A Zn atom (bonded to 4 O; 3.40 Å from the defect) at interstitial H (charge -1; as a hydroxyl; nearest metals Zn at 2.4 Å, In at 2.5 Å, In at 2.5 Å, In at 2.6 Å and Ga at 2.9 Å) in low-density amorphous structure of InGaZnO4 at 5.53 grams per cubic centimetre was studied in DFT (r2SCAN) (remark: not checked against measurements; a learned potential made the glass; it may ionize in a larger cell; metals trap two of the electrons, and in HSE06 such forms are almost never as stable as charge +1; without the cell's charged background, about 0.2 eV higher per unit of positive charge; with the core hole its sign may differ), where its ΔEB(Zn 1s, initial state) with respect to the pristine-film Zn average equals -0.07 eV and its initial-state ΔBE(Zn 1s) vs. the same atom without the defect equals -0.05 eV.